1. B2 W$_{0.5}$Mo$_{0.5}$ [Pm-3m]: AM05 (remark: doubtful) mean Fermi velocity 5.928 10⁵ m/s